CdIn₄As₄Se (space group R3m), sulfur substitutional on arsenic (site 1 of 4), 1 out of 16; WC; calculated E_gap (HOMO-LUMO) 0.000 eV
Y₄ScSb₅, slab cut parallel to the (100) plane, t_film ≈ 14 Å, surface ∥ parent {310}_cubic; DFT-PBEsol; lattice parameter a 6.066 angstrom; b 9.573 angstrom; average nearest-neighbor distance 2.949 angstrom; geometric thickness (center to center of the outermost atoms) 13.81 angstrom
gamma-LiFeO₂ (space group I4₁/amd), (001) surface, 6.1 Å thick film; r2SCAN+rVV10; total magnetic moment per atom 1.22 μ_B/atom
RhSi₃As₂ (space group P1); DFT-HSE06 (remark: doubtful); calculated largest eigenvalue gap in the neighborhood of the Fermi level 0.999 eV; calculated E_gap (HOMO-LUMO) 0.999 eV